DFT results

Crystal & Space group & System & Method & Remark & Result \\
\hline
amorphous In-Ga mixed oxide with a molar In-to-Ga ratio of 2:1 & - & Ga atom (bonded to 5 O; 2.70 Å from the defect) at interstitial H (charge -1; as a hydroxyl; nearest metals Ga at 2.4 Å, In at 2.4 Å, Ga at 2.4 Å, In at 2.7 Å and Ga at 2.7 Å) & LAK on r²SCAN geometries & such values missed their lab check; a learned potential made the glass; the structure isn't a minimum in HSE06; metals trap two of the electrons, and in HSE06 such forms are almost never as stable as charge +1 & ⁷¹Ga C_Q -24.7 MHz \\
rock-salt LuS & Fm-3m & r2SCAN structure & LAK & - & Sharvin conductance per unit area through the (001) plane 0.744 ×10¹⁵ S/m²; Sharvin conductance per unit area through the (110) plane 0.813 ×10¹⁵ S/m²; Sharvin conductance per unit area through the (111) plane 0.839 ×10¹⁵ S/m² \\
zinc-blende SiGe & F-43m & Li migration by the interstitial mechanism, an ordered alloy, path: the lowest for long-range travel, charge +1 & r²SCAN & a rival form or path lies close; not checked against measurements & activation energy for migration under hydrostatic strain, volume change -1.5% 0.598 eV; activation energy for migration under hydrostatic strain, volume change +1.5% 0.552 eV; diffusion barrier with -2% equibiaxial strain applied in the (001) plane (most favourable orientation) 0.614 eV; diffusion barrier with +2% equibiaxial strain applied in the (001) plane (most favourable orientation) 0.533 eV; minimum hopping barrier among orientations at ε = -1% under uniaxial stress σ ∥ [110] 0.573 eV; minimum hopping barrier among orientations at ε = +1% under uniaxial stress σ ∥ [110] 0.555 eV \\
the gas-phase reaction HCl + cyclo[OSiH2OSiH2OSiH2] → HOSiH2OSiH2OSiH2Cl & - & second reactant: a molecular model of a siloxane ring of three Si; surface modeled: silica & PBE0-D3(BJ)//ωB97X-D3(BJ) & not checked against measurements & heat of reaction ΔH at 298 K -14.2 kJ mol⁻¹ \\